Computed values

one He atom on free-standing pristine graphene by RPBE-D3(0) on r2SCAN+rVV10 geometries (remark: r2SCAN+rVV10 missed its lab check on the few such cases measured) => energy of the physisorbed state relative to the separated adsorbate and surface -0.028 eV
adsorbed NH on the Si0.5Ge0.5(100)-2×1 surface with singly H-terminated dimers (one H per dimer atom), intact molecule, surface coverage 0.82 nm^-2 by r2SCAN+rVV10 (remark: one random arrangement of the alloy; at best metastable, as a reacted form is lower in r2SCAN+rVV10; a bond of the surface opens) => slab deformation energy 2.10 eV, adsorbate distortion energy 0.01 eV, ΔE_int of the deformed adsorbate and slab -4.83 eV, Ec^nl contribution to E_ads -0.08 eV, ΔZPE_ads 0.16 eV, highest harmonic wavenumber of the adsorbate 3545 1/cm
gaseous CClI2⁻, singlet, anion of: chlorodiiodomethyl radical by ωB97X-D3(BJ) => ω_harm (mode 1 of 6, numbered by increasing wavenumber) 106 1/cm, ω_harm (mode 2 of 6, numbered by increasing wavenumber) 156 1/cm, ω_harm (mode 3 of 6, numbered by increasing wavenumber) 211 1/cm, ω_harm (mode 4 of 6, numbered by increasing wavenumber) 438 1/cm, ω_harm (mode 5 of 6, numbered by increasing wavenumber) 499 1/cm, ω_harm (mode 6 of 6, numbered by increasing wavenumber) 590 1/cm
hydroxylated anatase TiO2(001) with 4.7×10¹⁴ cm⁻² terminal OH groups, reaction O-H* + ZnEt2 → O-ZnEt* + C2H6 (first ligand exchange), 1.28 nm² surface cell by r2SCAN+rVV10 => interatomic distance of the newly created Zn-O bond in the reaction product 1.90 Å
cluster of 5 Au atoms on Mo(110), unreacted on the surface by r2SCAN+rVV10 (remark: this method missed its lab check) => energy of the heaped or upright form less the flat-lying form 0.91 eV
gas-phase dissociative ionization e⁻ + MgMe(OH) → MgMe⁺ + OH + 2 e⁻ by ωB97M-V//ωB97X-D3(BJ) (remark: not checked against measurements) => thermochemical threshold at 0 K 11.30 eV
Si(100)-(2×1), with one F on each dimer atom, etch step (*Si)2(*SiF)SiF + MeOH(g) → (*Si)2(*SiF)Si(OCH3) + HF(g) (MeOH replacing F), 1.18 nm² cell by HSE06-D3(BJ)//r2SCAN+rVV10 with a CCSD(T) cluster correction (remark: r2SCAN+rVV10 missed its lab check on barriers) => reaction barrier measured from the adsorbed initial state 0.96 eV, ΔE‡ measured from the separated reactants 0.47 eV, ΔE‡_rev (adsorbed products → TS) 0.85 eV, maximum energy increase from any state to any later state along the reaction path, counting desorption 0.96 eV
BBrI⁺ formation from gas-phase BBrI2 (e⁻ + BBrI2 → BBrI⁺ + I + 2e⁻) by CCSD(T)//ωB97X-D3(BJ) (remark: not checked against measurements) => thermochemical threshold at 0 K 10.23 eV
S at the Σ9 (111)/(-1-15)[1-10] asymmetric tilt grain boundary in fcc Cu, one solute atom per 1.00 nm² by RPBE (remark: only its sign in r2SCAN was checked against measurements) => change in Griffith work of interfacial separation per solute atom (Rice-Wang, negative if embrittling), solute at the energetically preferred site on either fracture surface -1.97 eV
the gas-phase ion-pair formation e⁻ + Cu(CO)3 → Cu(CO)2⁻ + CO⁺ + e⁻ by B2GP-PLYP-D3(BJ)//ωB97X-D3(BJ) (remark: not checked against measurements) => thermochemical threshold at 0 K 14.17 eV
gaseous BaS, name: barium monosulfide by ωB97M-V//ωB97X-D3(BJ) => Ba 6s contribution to the orbital occupied by the extra electron at the optimized anion geometry 67 %, added-electron orbital character not attributable to occupied free-atom shells (geometry-optimized anion) 28 %, excess-electron orbital RMS radius (optimised anion) 3.6 Å
clean (0001) facet of Ru, reaction Hf(OiPr)4 → Hf(OiPr)3* + OiPr* (Hf(OiPr)4 = tetraisopropoxohafnium), 1.57 nm² periodic slab, gas held at 10 Pa by transition-state theory on r2SCAN+rVV10 (remark: this method missed its lab check on sticking probabilities; the saddle may be that of another motion) => log10(A / s⁻¹) for the reaction from the adsorbed state at 250 °C 13.2, decadic logarithm of the rate coefficient in s⁻¹ for reaction out of the adsorbed state at 250 °C 7.6
TiN(100) (clean surface), tricarbonyl(2,3-dimethylbutadiene)ruthenium adsorbed on a full inhibitor layer of trimethoxy(propyl)silane (bound by Si(nPr)(OMe)3 → SiC5H13O2* + CH3O*; 1.7 per nm²), less one molecule per cell,, 1.78 nm² supercell by transition-state theory on optB88-vdW//r2SCAN+rVV10 (remark: not checked against measurements; with estimated vibrations) => activation energy for molecular desorption from the Arrhenius equation at 250 °C 1.59 eV, common logarithm of k_des in s⁻¹ for the molecularly adsorbed species leaving intact at 150 °C 1.5, common logarithm of k_des in s⁻¹ for the molecularly adsorbed species leaving intact at 250 °C 5.1, common logarithm of k_des in s⁻¹ for the molecularly adsorbed species leaving intact at 350 °C 7.6
initially bare wurtzite ZnO(10-10), after replacing 1.5 O per nm² by 2 Br each, 1.34 nm² cell by r2SCAN+rVV10 => vacuum level offset between the modified and unmodified surfaces (modified minus unmodified), referenced to the bulk-like region of the slab 0.47 eV
V2AlC in P63/mmc, Co on Al's site by optB86b-vdW on r2SCAN geometries (remark: not checked against measurements) => heat of solution of cobalt (references: bulk Co and bulk Al) 1.11 eV
RuF2(NH2)⁺ formation from gas-phase RuF3(NH2) (e⁻ + RuF3(NH2) → RuF2(NH2)⁺ + F + 2e⁻) by CCSD(T)//ωB97X-D3(BJ) (remark: not checked against measurements; a ground state's spin is unsure; spin-contaminated) => thermochemical threshold at 0 K 12.36 eV